Calculated properties

- HfSi grown by thermal ALD on Si-terminated HfSi(210) (indexed with b < c < a) from Hf(N(CH<sub>3</sub>)<sub>2</sub>)4 and Si<sub>2</sub>H<sub>6</sub> in sequence, doses: 10 Pa for 2 s then 100 Pa for 10 s, with 5 s purges: a mean-field microkinetic model on r²SCAN+rVV10//rev-vdW-DF2 (worse than guessing on published processes) (remark: this model missed its lab check; growth from the precursor alone may be false; the model has no sink for the precursor's carbon, so any that stays limits growth; saturation is unsure, as dense layers rebuild the surface; no growth of HfSi, with solid C favoured; that may be false, as this functional puts deposition too far uphill) net areal density of Hf atoms added per cycle at 100 °C 0.00 atoms/nm², net areal density of Si atoms added per cycle at 100 °C 0.00 atoms/nm², net areal density of Hf atoms added per cycle at 200 °C 0.00 atoms/nm², net areal density of Si atoms added per cycle at 200 °C 0.00 atoms/nm², net areal density of Hf atoms added per cycle at 300 °C 0.068 atoms/nm², net areal density of Si atoms added per cycle at 300 °C 0.14 atoms/nm²